Simulation summary

Compound, Space group, System, Functional, Minimum V–Se interatomic distance in charge state +1 [Å], "V off-site displacement, q = +1 [Å]", Minimum V–Se interatomic distance in charge state 0 [Å], "V off-site displacement, q = 0 [Å]"
ordered Mg₀.₅Zn₀.₅Se, "P-4m2, no. 115", "zinc-site vanadium, an ordered alloy", DD-RSH-CAM, 2.44, 0.00, 2.57, 0.13